First-principles data

| Compound | Case | Theory | Remark | log10 of the net rate per site in s⁻¹ at 150 °C, ignoring competing reactions | log10 of the net rate per site in s⁻¹ at 250 °C, ignoring competing reactions | log10 of the net rate per site in s⁻¹ at 350 °C, ignoring competing reactions |
|---|---|---|---|---|---|---|
| bare (110) face of molybdenum | reaction [S]* + Mo(CO)6 → [S]Mo(CO)5* + CO at a full inhibitor layer of benzenethiol (bound by PhSH → C6H5* + S* + ½ H2; 2.0 per nm²), 1.54 nm² supercell, gas pressure 10 Pa | transition-state theory on rev-vdW-DF2//r²SCAN+rVV10 | not checked against measurements; an unconfirmed saddle; with estimated vibrations | -4.9 | -4.7 | -4.5 |